Calculated properties

Formula & Symmetry & Method & Result & measured \\
\hline
Ni2RhI6 & C2/m & HSE06 & calculated direct gap Eg^dir 0.92 eV & - \\
RbLi₂OsCl₈ & P1̄ & HSE06 & calculated direct gap Eg^dir 1.65 eV & - \\
KTaV₂O₈ & Pnma & r2SCAN & calculated direct gap Eg^dir 3.23 eV; calculated energy gap including spin-orbit interaction 3.17 eV & - \\
Fr₃EuF₆ & R3̄m & r2SCAN & calculated direct gap Eg^dir 1.01 eV; calculated energy gap including spin-orbit interaction 0.84 eV & - \\
In₆MoO₁₂ & R3̄ & HSE06 & calculated direct gap Eg^dir 3.72 eV; calculated energy gap including spin-orbit interaction 3.66 eV & - \\
Rb4Ag2SbP & Amm2 & r2SCAN+rVV10 & calculated direct gap Eg^dir 1.46 eV; calculated energy gap including spin-orbit interaction 1.44 eV & - \\
rhombohedral LaAlO₃ & - & GW (G0W0@r2SCAN) & calculated direct gap Eg^dir 6.16 eV; quasiparticle residue at the top of the valence band 0.78; QP weight at the CBM 0.83; calculated energy gap including spin-orbit interaction 6.05 eV; calculated Eg^dir (with SOC) 6.12 eV & band gap 5.6 eV (perovskite) \\
Mn2ZrF8 & C2/m & r2SCAN+U & calculated direct gap Eg^dir 4.43 eV & - \\
Cs5HBr4 & I4/mmm & HSE06 & calculated direct gap Eg^dir 3.97 eV; calculated energy gap including spin-orbit interaction 3.82 eV & - \\
Tl₂Ac₂US₆ & C2/m & HSE06 & calculated direct gap Eg^dir 2.62 eV & - \\
Na₂CaRuCl₈ & P2/m & HSE06 & calculated direct gap Eg^dir 2.03 eV & - \\
Hg₉(AsO₄)₄ & R3c & r2SCAN & calculated direct gap Eg^dir 2.32 eV; calculated energy gap including spin-orbit interaction 2.29 eV & - \\